First-principles data

Crystal	Case	Functional	Remark	Result
hydroxylated rutile SnO2(110) with 4.7 terminal and 4.7 bridging OH groups per nm²	reaction O-H* + O-SnBr3* → (O)2SnBr2* + HBr (later ligand exchange; following O-H* + SnBr4 → O-SnBr3* + HBr; the grafted Sn is bonded to one O and one OH of the surface), 1.29 nm² cell	RPBE//r2SCAN+rVV10	not checked against measurements; sensitive to the slab's thickness	reaction energy (to the separated products) 0.89 eV; reaction energy (to the adsorbed products, before desorption) 1.07 eV; desorption energy of the gaseous product -0.18 eV
the reaction Mo(PhEt)2* + O* → Mo(PhEt)* + cyclo[C(CH2CH3)CHCH(O)CHCHCH]* on Mo(111)	PhEt: ethylbenzene	r2SCAN+rVV10//rev-vdW-DF2	this method puts whole depositions too far uphill; an adsorbate's ring lies on the surface, and has nearly left its metal	reaction energy (each species adsorbed separately) -2.28 eV
HCOOH* → COOH* + H* on Ru(10-15) precovered with 0.6 cymene nm⁻²	1.69 nm² cell, cymene: p-cymene	RPBE//rev-vdW-DF2	not checked against measurements; an adsorbed state may be short-lived; the search may have missed a lower arrangement of the layer	reaction energy (each species adsorbed separately) -0.64 eV
PFO* dissociation to PO* + F* at the (111) surface of platinum	-	optB88-vdW//rev-vdW-DF2	not checked against measurements	reaction energy (each species adsorbed separately) 0.82 eV
surface reaction Si3H8(ads) → SiH3SiH2(ads) + SiH3(ads) on Co/Si-terminated CoSi(100) with preadsorbed Si at a coverage of 13.7 nm⁻²	1.17 nm² cell	r2SCAN+rVV10//rev-vdW-DF2	not checked against measurements; the slab's lower magnetic state isn't used	reaction energy (each species adsorbed separately) -1.28 eV
clean surface of amorphous Al2O3	ligand transfer O* + TiF4 → O-TiF3* + F*, which hands F to a top Al atom (originally bonded to 3 O), 1.11 nm² cell	r2SCAN+rVV10	not checked against measurements; includes a rearrangement of the surface; one patch of a glass that a learned potential made	reaction energy (from the separated reactants to the product) -2.79 eV
decomposition of surface-bound HCHO to surface-bound HCO and H on Rh(111) with 11.9 coadsorbed F atoms per nm²	1.01 nm² cell	RPBE//rev-vdW-DF2	not checked against measurements; an adsorbed state may be short-lived	reaction energy (each species adsorbed separately) 1.44 eV
reaction Hf(CH3O)(MeCp)2(NH3)* → Hf(CH3O)(MeCp)2* + NH3* on Hf/N-terminated HfN(100)	-	optB88-vdW//rev-vdW-DF2	this method puts whole depositions too far uphill	reaction energy (each species adsorbed separately) -0.69 eV
HI* to H* + I* step over Al-terminated D023 ZrAl3(110)	-	optB88-vdW//rev-vdW-DF2	not checked against measurements	reaction energy (each species adsorbed separately) -1.90 eV
reaction SiH3CH3* → CH3* + SiH3* on Si-terminated NiSi2(111) precovered with 5.2 CH3 per nm²	1.15 nm² cell	rev-vdW-DF2	not checked against measurements	reaction energy (each species adsorbed separately) -0.38 eV
GaN(0001) with a mixed termination of 75% Ga–NH2 and 25% Ga–NH3	etch step *Ga + *NH2 + HCl(g) → *Ga-Cl + NH3(g) (HCl turning NH2 into NH3), 1.05 nm² cell	HSE06-D3(BJ)//r2SCAN+rVV10	not checked against measurements; the polar slab has an unscreened field	reaction energy (from the separated reactants to the separated products, at the best site found) -1.39 eV; reaction energy (from the separated reactants to the adsorbed products, before desorption) -0.82 eV
CH3CH2CH2CH3* → CH3CH2CH2CH2* + H* on Si-terminated TiSi(210) (b < c < a)	-	rev-vdW-DF2	not checked against measurements	reaction energy (each species adsorbed separately) 0.40 eV
amorphous InGaZnO4 network	reaction In-O + HCl → In-Cl + H-O of one molecule with one In-O bond, lowest found in a search over such bonds	PBE0-D3(BJ) on r2SCAN+rVV10 geometries	the same calculation in r2SCAN+rVV10 missed its lab check on reaction energies; a learned potential made the glass; the search is unsure in glasses with a metal; includes a lasting rearrangement of the glass	reaction energy (from the free gas and the empty glass, negative if favourable) -0.67 eV
amorphous HfSiO4 network	reaction Hf-O + H2S → Hf-SH + H-O of one molecule with one Hf-O bond, lowest found in a search over such bonds	r2SCAN+rVV10	this method missed its lab check on reaction energies; a learned potential made the glass; the search is unsure in glasses with a metal; the attacked bond doesn't fully break	reaction energy (from the free gas and the empty glass, negative if favourable) -1.15 eV
Si3H8* scission to SiH3SiHSiH3* + H* over Ni-terminated δ-phase Ni2Si (100) (lattice axes b < a < c) carrying 2.9 preadsorbed PF3 per nm²	1.05 nm² cell	optB88-vdW//rev-vdW-DF2	not checked against measurements; the layer rearranges into a higher form than its reference, and a lower one may exist; an adsorbate has partly split; it may split as it lands	reaction energy (each species adsorbed separately) -0.14 eV
reaction RuF* → Ru* + F* on Ru/Si-terminated CsCl-type RuSi(110) precovered with 4.1 F per nm²	0.97 nm² cell	r2SCAN+rVV10//rev-vdW-DF2	this method puts whole depositions too far uphill; the surface itself rearranges	reaction energy (each species adsorbed separately) 0.40 eV